Simulation summary

When Cd₅BeS₄Se₂ in Pmm2 is calculated with PBEsol, the atomic volume is 23.7 Å^3/atom.
When Mg₄YSc₃Ir₂ in Amm2 (biaxial ε∥ = -1.5%, (010) plane) is calculated with r2SCAN, the atomic volume is 21.3 Å^3/atom.
We ran WC on ZnScInSSe3 in P1 and found that its conduction-band effective mass is 0.83 m0.
When KZn₂InSe₄ in I222 is calculated with PBEsol, the wavenumber of the lowest-lying optical phonon at the Brillouin zone centre (negative if imaginary) is -61.18 cm^-1, the orientationally averaged electronic relative permittivity εr,∞ is 6.783 and the directionally averaged long-wavelength refractive index is 2.604.
When CoFeSb in P4/nmm is calculated with PET-OMat-S (machine-learned potential), the wavenumber of the lowest-lying optical phonon at the Brillouin zone centre (negative if imaginary) is 90.03 cm^-1.
We ran SevenNet-l3i5 (machine-learned potential) on Mg₃Sc₄Ir in P4/mmm and found that its atomic volume is 21.7 Å^3/atom.
When SrMgGa3 in I-4m2 is calculated with HSE06, the c33 is 107.7 GPa, the c44 is 46.32 GPa, the Poisson's ratio (Voigt–Reuss–Hill average) is 0.184, the longitudinal sound velocity vl (polycrystalline) is 4.611 km s⁻¹, the transverse acoustic velocity vT in polycrystalline form is 2.870 km s⁻¹ and the θD from elastic constants is 334.6 K.
We ran AM05 on TaVB4 in P6/mmm (remark: doubtful: it includes the strain energy of another functional's geometry) and found that its formation enthalpy is -0.81 eV atom⁻¹.